First-principles data

Q: What does HSE06 hybrid DFT give for a Si dangling bond (backed by two Si and one Ge) with added H near the interface of HfO2/SiO2 on Si0.5Ge0.5(001) strained to Si (0.6 Å into Si0.5Ge0.5 from interface 4, the lower-side (001) Si0.5Ge0.5–SiO2 interface) (remark: one site in one model; a lower structure may be missing; this method missed its lab check)?
A: The binding energy (positive if bound) relative to interstitial H 6.7 Å into the Si0.5Ge0.5 (Fermi level at mid-gap of Si0.5Ge0.5) is 2.35 eV and the binding energy (positive if bound) relative to interstitial H 6.7 Å into the Si0.5Ge0.5 (Fermi level at the CBM of Si0.5Ge0.5) is 1.61 eV.